We ran PBE on the point defect Ga(Cd) in CdLi in P-6m2 (1/18 substitution) and found that its lattice constant a is 3.098 Å, its lattice parameter c is 4.756 Å, its average distance from the impurity site to the 12 nearest atoms is 2.997 Å and its per-atom volume change ΔV/V_0 is -1.040 %.
We ran PBEsol on β-Ge2Mo in I4/mmm ((001) biaxial strain, ε_∥ = +1%) and found that its lattice constant a is 3.332 Å and its lattice parameter c is 8.150 Å. Experimentally, unstrained Ge2Mo (β, I4/mmm) has a = 3.313, c = 8.195 Å (X-ray diffraction).
When the point defect Sb(Mo) in Mo2Se8TaW in P-6m2 (with 25% antimony) is calculated with PBE+D3(BJ), the lattice constant a is 3.347 Å, the lattice parameter c is 25.60 Å, the average distance from the impurity site to the 6 nearest atoms is 2.768 Å and the per-atom volume change ΔV/V_0 is 2.873 %.
We ran PBE+D3(BJ) on the point defect Se(Br) (site 2 of 4) in ordered Hf0.5Zr0.5Br4 in P2 (1/32 substitution) and found that its lattice constant a is 6.538 Å, its unit-cell edge length b is 7.805 Å, its lattice parameter c is 6.688 Å, its mean nearest-neighbor distance d_NN of the dopant site is 2.508 Å and its per-atom volume change ΔV/V_0 is -0.115 %.
We ran PBE on Cu4In3Sn in Pmm2 and found that its lattice constant a is 3.557 Å, its unit-cell edge length b is 4.151 Å, its lattice parameter c is 9.960 Å, its mass per unit volume is 8.101 g/cc, its average nearest-neighbor distance is 2.658 Å and its average distance from Cu to its 9 nearest neighbors is 2.763 Å.
When Ti2N2ClBr in Pmm2 is calculated with PBE+D3(BJ), the lattice constant a is 3.298 Å, the unit-cell edge length b is 3.925 Å, the lattice parameter c is 8.026 Å, the mass per unit volume is 3.822 g/cc, the average nearest-neighbor distance is 2.174 Å and the average layer-to-layer distance is 8.026 Å.
We ran PBEsol on Eu2AgCuP2 in P-6m2 and found that its lattice constant a is 4.157 Å and its lattice parameter c is 7.914 Å.
When Hg substituting for In in ScInO3 in R32 (1 in 8) is calculated with PBE, the lattice constant a is 5.471 Å, the lattice parameter c is 14.67 Å, the average distance from the impurity site to the 6 nearest atoms is 2.354 Å and the per-atom volume change ΔV/V_0 is 0.982 %.
We ran PBEsol on AgAuIn2O4 in P-6m2 and found that its lattice constant a is 3.296 Å, its lattice parameter c is 12.45 Å, its mass per unit volume is 8.486 g/cc, its average nearest-neighbor distance is 2.081 Å and its minimum interatomic distance is 2.033 Å.
We ran PBEsol on wurtzite AlAs in P63mc and found that its lattice constant a is 4.008 Å, its lattice parameter c is 6.588 Å, its mass per unit volume is 3.692 g/cc, its average nearest-neighbor distance is 2.457 Å and its minimum interatomic distance is 2.457 Å. Measurements on AlAs (F-43m) find a density of 3.72 g/cm³.
We ran PBE+D3(BJ) on the point defect I(S) in 2H-MoS2 in P63/mmc (with 6.25% iodine) and found that its lattice constant a is 3.164 Å, its lattice parameter c is 12.35 Å, its average distance from the impurity site to the 3 nearest atoms is 2.787 Å and its per-atom volume change ΔV/V_0 is 3.365 %.
When Cd3Mg3SSe5 in P3m1 is calculated with PBE, the lattice constant a is 4.290 Å and the lattice parameter c is 20.84 Å.
We ran rVV10 on GeSb2Se2Te2 in R3m and found that its lattice constant a is 4.227 Å, its lattice parameter c is 40.33 Å, its mass per unit volume is 5.822 g/cc, its average nearest-neighbor distance is 2.922 Å and its average layer-to-layer distance is 13.44 Å.
We ran rVV10 on the point defect Sn(Sb) in hexagonal Ge2Sb2Te5 in P-3m1 (with 12.5% tin) and found that its lattice constant a is 4.328 Å, its lattice parameter c is 17.44 Å, its average distance from the impurity site to the 6 nearest atoms is 3.181 Å and its per-atom volume change ΔV/V_0 is -0.563 %.
We ran rev-vdW-DF2 on CrSe4Ta in P-6m2 (remark: doubtful) and found that its lattice constant a is 3.336 Å and its lattice parameter c is 12.73 Å.
We ran PBEsol on the point defect N(C) (site 3 of 4) in ordered Sn0.25Si0.75C in P3m1 (with 25% nitrogen) and found that its lattice constant a is 3.228 Å, its lattice parameter c is 10.27 Å, its average distance from the impurity site to the 4 nearest atoms is 1.903 Å and its per-atom volume change ΔV/V_0 is -0.970 %.